Calculated properties

* WMoSe4 (P-6m2, No. 187), P-6m2 ordering, 50% unlike pairs: r2SCAN+D3(BJ) energy per atom referenced to the P-6m2-ordered phase with 0% unlike pairs -1.294 meV/atom
* Cs2AgAuS2 (P-6m2, No. 187), P-6m2 ordering, 50% unlike pairs: HISS+SOC (remark: doubtful: it includes the strain energy of another functional's geometry) energy per atom referenced to the P-6m2-ordered phase with 0% unlike pairs -1.458 meV/atom
* WMoS4 (P-6m2, No. 187), P-6m2 ordering, 50% unlike pairs: rev-vdW-DF2 energy per atom referenced to the P-6m2-ordered phase with 0% unlike pairs -1.689 meV/atom
* Cs2Zn2SbP (P-6m2), P-6m2 order with 50% unlike pairs: HSE (remark: doubtful: it includes the strain energy of another functional's geometry) energy per atom referenced to the P-6m2-ordered phase with 0% unlike pairs -28.80 meV/atom